Computed values

formula & symmetry & case & theory & result \\
\hline
Cu3Ge & Pm-3m & +2.25% [001]/[110] shear strain & HSE & density of states within about 0.2 eV of the Fermi level 0.232 states/eV per atom; mean Fermi velocity 13.03 10⁵ m/s \\
Al5N3PAs & Imm2 & -1% biaxial strain in the (010) plane & OFR2 & density of states within about 0.2 eV of the Fermi level 0.027 states/eV per atom \\
VHfCN & R3m & +1.5% uniaxial strain along [1-100] & SCAN & density of states within about 0.2 eV of the Fermi level 0.450 states/eV per atom; mean Fermi velocity 4.021 10⁵ m/s \\
PdGaBr6 & P-1 & - & WC & density of states within about 0.2 eV of the Fermi level 0.622 states/eV per atom \\